DFT (r2SCAN) run on VCu₃Ba₂S₆ [C2/c, no. 15] finished: cell volume per atom = 22.0 Å³ per atom
DFT (r2SCAN) run on HfSe2 [Fd-3m] finished: cell volume per atom = 26.0 Å³ per atom
r²SCANh run on La24In7O45(BO3) [Cm], no spin finished: cell volume per atom = 16.4 Å³ per atom
DFT (r2SCAN) run on VZn₂BiO₆ [P1̄, no. 2] finished: cell volume per atom = 13.0 Å³ per atom
r²SCAN+rVV10 run on ordered Ge₀.₅Si₀.₅S₂ [I4̄, no. 82] finished: cell volume per atom = 22.5 Å³ per atom
r²SCAN+rVV10 run on Pd₂LaSb₂ [P4/nmm, no. 129] finished: cell volume per atom = 22.7 Å³ per atom
r²SCAN+U run on W₄SrO₁₂ [Im3̄m, no. 229] finished: cell volume per atom = 13.4 Å³ per atom
DFT (r2SCAN) run on Hf2ZrN4 [C2/m] finished: cell volume per atom = 13.3 Å³ per atom